Calculated properties

Cs₂AuBiBr₆ (P4/mmm), at 3 GPa by DFT-r2SCAN (remark: doubtful) => N(E) within ~0.2 eV of EF 0.135 states/eV per atom